Computed values

## Ba2ZrTiO6 (P4/mmm), at 2.5 GPa
GGA-PBE results
ΔV/V0: -1.563 %

## CoNiAl2 (P4/mmm), at 12 GPa
DFT-LDA results
ΔV/V0: -5.291 %